Computed values

Formula  Symmetry  Case  Theory  Remark  Result  measured
Ti2Ta2NbWCo2  P-4m2  2 + 2 superlattice  hybrid DFT (HSE06)  -  near-Fermi-level density of states (DOS, window half-width ≈ 0.4 eV) 0.461 states/eV per atom  -
Y2Si3Ge3  Amm2  1 + 1 superlattice  r2SCAN+SOC  -  calculated band gap E$_{g}$ 0.00 eV  -
Br6 Ge1 Li1 Na1 Pb1  R3, rhombohedral  -  DFT (PBEsol)  -  orientationally averaged effective hole mass (harmonic average) 0.602 m_e  -
Co1 Fe1 Sc4  I422, tetragonal  -  DFT (PBEsol)  -  near-Fermi-level density of states (DOS, window half-width ≈ 0.4 eV) 1.157 states/eV per atom  -
Hf1 In1 Sc2  P4/mmm, tetragonal  -  DFT (PBEsol)  -  average volume per atom 22.0 A^3/atom  -
Hf1 N2 Ti1 W4  P4mm, tetragonal  (1+1) SL  HSEsol  -  calculated band gap E$_{g}$ 0.00 eV  -
In2 O6 Sb1 Sc1  R3, rhombohedral  (1+1) SL  mBJ  doubtful  electron band mass 3.07 m_e  -
chalcopyrite AgAlS$_{2}$  -  -  SCAN0  -  calculated band gap E$_{g}$ 4.13 eV  band gap = 3.13 eV (chalcopyrite)
Nb1 Ta2 W3  R$\bar{3}$m, rhombohedral  -  DFT (PBEsol)  -  near-Fermi-level density of states (DOS, window half-width ≈ 0.4 eV) 0.690 states/eV per atom; polycrystalline shear modulus in the Voigt-Reuss-Hill approximation 92.52 GPa; Hill-averaged Young's modulus 247.2 GPa; second-order elastic constant C$_{11}$ 395.4 GPa; second-order elastic constant C$_{12}$ 201.2 GPa; second-order elastic constant C$_{13}$ 175.5 GPa  -
As2 Hg1 P2 Zn1  R3m, rhombohedral  (2+2) SL  MACE-MPA-0 (machine-learned potential)  doubtful: it relaxed to a cell whose proportions differ from the given one's by over 8%  heat of formation 0.12 eV per atom  -
Mg1 S2 Zn1  P3m1, trigonal  (2+2) SL  DFT (r2SCAN)  -  electron band mass 0.23 m_e  -
As2 Ba2 Ca1 Cd2 Mg1 Sb2  Cm, monoclinic  -  hybrid DFT (HSE06)  -  heat of formation -0.91 eV per atom  -
As1 Cd1 P1 Pb1  I2$_{1}$2$_{1}$2$_{1}$, orthorhombic  (1+1) SL  SG4  -  calculated band gap E$_{g}$ 0.00 eV  -
Co2 Mo1 Nb1 Ru2  P$\bar{6}$m2, hexagonal  (1+1) SL  DFT (r2SCAN)  doubtful: two programs disagree under PBEsol  refractive index at a wavelength of 589 nm 5.258; extinction coefficient κ (λ = 589 nm) 5.024; extinction coefficient κ (λ = 193 nm) 2.927  -
As2 Eu4 O1  I4/mmm, tetragonal  -  HSE12s  -  max. atomic spin moment m$_{s}$ 6.961 μ_B  -
Fe2 Ge1 Pd1 Pt1 Si1  P4mm, tetragonal  (2+2) SL  DFT (PBEsol)  -  net spin moment 0.61 μB/atom  -
VPd2  Immm  -  DFT (r2SCAN)  -  near-Fermi-level density of states (DOS, window half-width ≈ 0.4 eV) 0.797 states/eV per atom  -
Bi1 Se3 Sn1  P2$_{1}$/m, monoclinic  -  hybrid DFT (HSE06)  doubtful: it includes the strain energy of another functional's geometry  heat of formation -0.33 eV per atom  -
Co1 Ta1 Zr1  Fmmm, orthorhombic  -  MACE-MPA-0 (machine-learned potential)  -  average volume per atom 16.8 A^3/atom  -
Al2 Ga1 In1 P2 Sb2  P1, triclinic  -  DFT (r2SCAN)  doubtful  electron band mass 0.20 m_e  -
Co1 Ni1 Si2  Pmn2$_{1}$, orthorhombic  (2+2) SL  LAK  -  near-Fermi-level density of states (DOS, window half-width ≈ 0.4 eV) 0.377 states/eV per atom  -
Au1 Hf1 Sc2  P4/mmm, tetragonal  -  BEEF-vdW  -  near-Fermi-level density of states (DOS, window half-width ≈ 0.4 eV) 1.149 states/eV per atom  -
Mg2 Ti1 Zn1  P4/mmm, tetragonal  -  SevenNet-0 (machine-learned potential)  -  heat of formation 0.04 eV per atom  -
Fe2 Ge3 Mn4 Pb3  Pmmm, orthorhombic  (1+1) SL  PET-OMat-S (machine-learned potential)  -  polycrystalline shear modulus in the Voigt-Reuss-Hill approximation 56.07 GPa; Hill-averaged Young's modulus 137.2 GPa; ν$_{H}$ 0.224; polycrystalline longitudinal sound velocity 4.111 km/s; speed of sound (shear waves, polycrystal) 2.453 km/s; θ$_{D}$ from the mean sound velocity 312.0 K  -